* tetragonal HfPd$_{2}$Zn (space group No. 139): r2SCAN shortest Hf–Pd distance 2.79 Å, shortest Pd–Zn distance 2.79 Å